According to r2SCAN, B2 Ir1 W2 (space group #71) has a CIELAB lightness of 81, an a* of 2, a b* of 2 and a colour coordinate C* (CIELAB) of 3.